Simulation summary

At the HSE level, neutral H in an interstitial position (H_i) in tetragonal ReSSe (I-4m2, tetragonal) (24-atom simulation cell, with respect to the elemental phases) (remark: doubtful: it includes the strain energy of another functional's geometry) shows a formation energy of 1.31 eV.